First-principles data

Formula, Symmetry, Case, Theory, Remark, Result
Ir4Sb4TeSe3, R3, -, HSE06 hybrid DFT, -, minimum optical phonon frequency ω_min at the Γ point (imaginary modes negative) 100.5 cm-1
Cs2PdTe2, Immm, -, DFT (PBEsol), -, minimum optical phonon frequency ω_min at the Γ point (imaginary modes negative) 36.55 cm-1; average high-frequency dielectric constant 7.501; static refractive index n(0) averaged over directions 2.739
MgCd2HgS4, P3m1, -, PET-MAD-S 1.6+D3(BJ) (machine-learned potential), -, "minimum optical phonon frequency ω_min at the Γ point (imaginary modes negative) 25.01 cm-1; lattice thermal conductivity at 300 K, averaged over x, y and z 2.971 W/m-K; in-plane (⊥ c) lattice thermal conductivity at 300 K 3.961 W/m-K; phonon thermal conductivity along the c-axis at 300 K 0.991 W/m-K; average κL at 300 K (isotopically pure) 3.054 W/m-K"
Ba2OTe, P4/nmm, +4.5% shear deformation between [001] and [100], r2SCAN meta-GGA, -, minimum optical phonon frequency ω_min at the Γ point (imaginary modes negative) 36.65 cm-1; average high-frequency dielectric constant 4.843; static refractive index n(0) averaged over directions 2.201
mercuric selenide (HgSe), Pnma, -, PET-OMAD-S+D3(BJ) (machine-learned potential), doubtful: it relaxed to a cell whose proportions differ from the given one's by over 8%, minimum optical phonon frequency ω_min at the Γ point (imaginary modes negative) 21.57 cm-1
LaGa2Al4, Cmmm, -, PET-OMAD-S (machine-learned potential), -, minimum optical phonon frequency ω_min at the Γ point (imaginary modes negative) 55.88 cm-1
Ga3NPSb, P3m1, -, MACE-MPA-0 (machine-learned potential), -, minimum optical phonon frequency ω_min at the Γ point (imaginary modes negative) 40.87 cm-1
ScPt2Ag, I4/mmm, -, PET-MAD-S 1.6 (machine-learned potential), -, minimum optical phonon frequency ω_min at the Γ point (imaginary modes negative) 106.5 cm-1
RbTlO2, R3m, -, PET-OMAD-S (machine-learned potential), -, "minimum optical phonon frequency ω_min at the Γ point (imaginary modes negative) 63.50 cm-1; lattice thermal conductivity at 300 K, averaged over x, y and z 3.787 W/m-K; in-plane (⊥ c) lattice thermal conductivity at 300 K 4.263 W/m-K; phonon thermal conductivity along the c-axis at 300 K 2.835 W/m-K; average κL at 300 K (isotopically pure) 3.799 W/m-K"
NbWSe2Te2, P3m1, -, rVV10, -, minimum optical phonon frequency ω_min at the Γ point (imaginary modes negative) 20.52 cm-1
La3AuCu2, P4/mmm, -, DFT (PBEsol), -, minimum optical phonon frequency ω_min at the Γ point (imaginary modes negative) 39.39 cm-1
In3AsS3, Cm, uniaxial strain ε = +3% along [001], HSE06 hybrid DFT, -, minimum optical phonon frequency ω_min at the Γ point (imaginary modes negative) 38.09 cm-1
Bi2AsN, P4/mmm, -, r2SCAN meta-GGA, -, minimum optical phonon frequency ω_min at the Γ point (imaginary modes negative) -280.9 cm-1
LiLu2RuO6, P2_1/c, "uniaxially strained by -2.4% along [010], zero transverse strain", PET-OMat-S (machine-learned potential), -, minimum optical phonon frequency ω_min at the Γ point (imaginary modes negative) 52.33 cm-1
CaZnOTe, P6_3mc, -, r2SCAN meta-GGA, -, minimum optical phonon frequency ω_min at the Γ point (imaginary modes negative) 42.25 cm-1
cuprite copper(I) oxide, -, uniaxial strain ε = +1.5% along [111], r2SCAN meta-GGA, -, minimum optical phonon frequency ω_min at the Γ point (imaginary modes negative) 71.24 cm-1
BeCdGe2P4, I-4, -, MACE-MPA-0 (machine-learned potential), -, minimum optical phonon frequency ω_min at the Γ point (imaginary modes negative) 73.70 cm-1
Cd2Mg2SSe3, P3m1, -, r2SCAN meta-GGA, -, "minimum optical phonon frequency ω_min at the Γ point (imaginary modes negative) 31.52 cm-1; lattice thermal conductivity at 300 K, averaged over x, y and z 6.699 W/m-K; in-plane (⊥ c) lattice thermal conductivity at 300 K 7.821 W/m-K; phonon thermal conductivity along the c-axis at 300 K 4.454 W/m-K; average κL at 300 K (isotopically pure) 6.919 W/m-K"
CaBiAsO6, P312, -, DFT (PBEsol), -, minimum optical phonon frequency ω_min at the Γ point (imaginary modes negative) 102.7 cm-1; average high-frequency dielectric constant 4.372; static refractive index n(0) averaged over directions 2.091; optical anisotropy Δn (ne − no) -0.360
Mg2YPt2, I4/mmm, -, HSE06 hybrid DFT, -, minimum optical phonon frequency ω_min at the Γ point (imaginary modes negative) 82.98 cm-1
PdO2, P63mc, +1.5% biaxial strain in the (0001) plane, r²SCAN+D3(BJ), -, "minimum optical phonon frequency ω_min at the Γ point (imaginary modes negative) 43.57 cm-1; lattice thermal conductivity at 300 K, averaged over x, y and z 179.2 W/m-K; in-plane (⊥ c) lattice thermal conductivity at 300 K 266.5 W/m-K; average κL at 300 K (isotopically pure) 216.8 W/m-K"
Mg2Cu3S4Te, R3m, +3% uniaxial strain along [0001], PET-OMat-S (machine-learned potential), -, minimum optical phonon frequency ω_min at the Γ point (imaginary modes negative) 24.08 cm-1
BeZn3Se4, P-4m2, -, r²SCAN+D3(BJ), -, minimum optical phonon frequency ω_min at the Γ point (imaginary modes negative) 63.18 cm-1; average high-frequency dielectric constant 6.173; static refractive index n(0) averaged over directions 2.485; optical anisotropy Δn (ne − no) 0.012
Ga5N2P3, R3m, -, PET-MAD-S 1.6 (machine-learned potential), -, minimum optical phonon frequency ω_min at the Γ point (imaginary modes negative) 62.98 cm-1